DFT results

monoclinic Zn2Cd4Se3Te3 in Cm, no. 8 by DFT-PBEsol (remark: doubtful: the gap is so narrow that the bands may be inverted) → effective mass of electrons 0.05 mₑ
orthorhombic PtRu2GaAl2 in Cmmm, no. 65, (100) surface plane, 4.2 Å thin film by DFT-PBE → average nearest-neighbor distance 2.597 angstrom, film thickness t from the outermost nuclear positions 2.299 angstrom, shortest interatomic distance 2.577 angstrom
MgZn3O4 in P3m1 by DFT (r2SCAN) → unit-cell edge length a 3.251 angstrom, unit-cell parameter c 10.37 angstrom
orthorhombic MgHg3ZnTe5 in Imm2, no. 44, (100) surface plane, 9.1 Å thin film by optB88-vdW → calculated band gap E_g 1.26 eV